First-principles data

Crystal  Space group  observed  Theory  Result
Sc3Pd5Zn  No. 193  -  r2SCAN  interband contribution to ε_2 at 3 eV 13; interband contribution to ε_2 at 5 eV 9.8
lead(II) formate  No. 19  -  r2SCAN+rVV10  E(VB) − E(VB−1) 0.02 eV
Na3Th2PaTe6  No. 12  -  r2SCAN+rVV10  DOS at E_F 0.35 per eV per atom
Sn2TeSe2  Immm  -  r2SCAN+rVV10  absorption cross section per unit volume of a small sphere in water from 400 to 700 nm 13 μm²/μm³; absorption cross section per unit volume of a small sphere in water from 700 to 1350 nm 6.7 μm²/μm³
Li2CaRuCl8  P-1  -  r2SCAN+rVV10  energy separation to the next valence band of the same spin 0.44 eV
WMo2Cr  No. 123  -  r2SCAN  absorption cross section per unit volume of a small sphere in water from 400 to 700 nm 9.1 μm²/μm³; absorption cross section per unit volume of a small sphere in water from 700 to 1350 nm 3.9 μm²/μm³
CuZn2Ga  No. 59  -  r2SCAN  CIE 1976 lightness 89; colour parameter a* 1; b* -4; CIELAB chroma C* 4
Sc5MgCu4  No. 123  -  r2SCAN  ρλ figure of merit along the worst transport axis 17.8 ×10⁻¹⁶ Ω m²
silicon dioxide  No. 36  SiO2 (amorphous): refractive index 1.46 (glass), electronic permittivity 2.098 (extrapolated from visible refractive index, refractive index dispersion); SiO2 (quartz, P3121): size of the birefringence 0.009 (amethyst quartz)  r2SCAN shifted to the HSE06 gap  refractive index n (λ → ∞) 1.40; ε_∞ 1.97; n at 589 nm 1.41; optical anisotropy Δn in the long-wavelength limit 0.002; optical anisotropy Δn (589 nm) 0.002; Abbe number V_d 88
HfGeSi  No. 63  -  r2SCAN  Drude plasma frequency 4.07 eV; rms band velocity at the Fermi level 7.05 ×10⁵ m/s; ρ_0λ product 22.0 ×10⁻¹⁶ Ω m²; plasma frequency along the direction where it is lowest 2.53 eV; largest principal plasma frequency 4.76 eV; ρ_0λ along the best axis 16.7 ×10⁻¹⁶ Ω m²
Ba4GeBi  C2/c  -  r2SCAN  cell volume per atom 45.5 Å^3/atom
BaPu2Se4  No. 63  -  HSE06  calculated direct gap E_g^dir 1.75 eV
Sr6In2O  No. 225  -  r2SCAN  formation energy -0.91 eV atom⁻¹
Ba12IrPd6  R-3  -  r2SCAN  calculated VBM–CBM gap 0.00 eV
Sc2FeZn3  No. 166  -  r2SCAN  average QTAIM atomic volume of Sc 12.2 Å³; average QTAIM atomic volume of Fe 18.3 Å³; average QTAIM atomic volume of Zn 18.2 Å³
Rb2TlUTe4  No. 10  -  HSE06  calculated VBM–CBM gap 0.00 eV